DFT results

ordered Cd0.4Zn0.6Se0.1S0.3Te0.6 in Cm, #8
functional: PET-MAD-S 1.6+D3(BJ) (machine-learned potential)
ΔH_f: -0.65 eV atom⁻¹

Co4Ni in I4/m, #87
functional: PBEsol
ΔH_f: 0.01 eV atom⁻¹

Ba3Sr2Pd in Immm, #71
functional: HSE06
ΔH_f: -0.26 eV atom⁻¹

ordered In0.25Al0.75As0.125P0.125Sb0.75 in Cm, #8
functional: PBEsol
ΔH_f: -0.13 eV atom⁻¹

Fe2NiGa in P4/mmm, #123
functional: r2SCAN
ΔH_f: -0.17 eV atom⁻¹

LaAuGa6 in P4/mmm
functional: r2SCAN
ΔH_f: -0.48 eV atom⁻¹

FrTlCl3 in Fm-3m
functional: r2SCAN
ΔH_f: -1.55 eV atom⁻¹

Sn3Ge4S3Te4 in Cm, #8
functional: r2SCAN+rVV10
ΔH_f: -0.21 eV atom⁻¹